Computed values

amorphous ternary oxide containing gallium and zinc in a mole ratio of 1 to 5, O atom (bonded to 4 Zn at 1.95 to 2.08 Å) (the higher in coupling of 2 such), defect-free, melt-quenched sample 4 by r2SCAN meta-GGA (remark: such values missed their lab check; a learned potential made the glass) -> quadrupole coupling C_Q of ¹⁷O 2.22 MHz, field-gradient asymmetry η 0.86
amorphous ternary oxide containing indium and gallium in a mole ratio of 1 to 5, O atom (bonded to 1 In and 2 Ga at 1.81 to 2.12 Å), defect-free, melt-quenched sample 7 by HSE06 on r2SCAN geometries (remark: such values missed their lab check; a learned potential made the glass) -> quadrupole coupling C_Q of ¹⁷O 5.35 MHz
amorphous phase of In-Ga-Zn-O with 10:1:1 cation stoichiometry, O atom (bonded to 4 In; 2.81 Å from the defect) at an O vacancy holding one H (charge +1; as H on metal; the missing O was bonded to 2 In and 1 Ga; nearest metals In at 1.8 Å, In at 2.2 Å, Ga at 2.8 Å, In at 3.2 Å and In at 3.6 Å) by r2SCAN meta-GGA (remark: such values missed their lab check; a learned potential made the glass) -> quadrupole coupling C_Q of ¹⁷O 2.92 MHz, field-gradient asymmetry η 0.41
amorphous phase of In-Ga-Zn-O with 5:1:3 cation stoichiometry, O atom (bonded to 2 In and 2 Zn; 2.92 Å from the defect) at an O vacancy holding one H (charge +1; as H on metal; the missing O was bonded to 4 In; nearest metals In at 2.0 Å, In at 2.0 Å, In at 2.3 Å, In at 3.6 Å and In at 3.6 Å) by r2SCAN meta-GGA (remark: such values missed their lab check; a learned potential made the glass) -> quadrupole coupling C_Q of ¹⁷O 2.66 MHz, field-gradient asymmetry η 0.15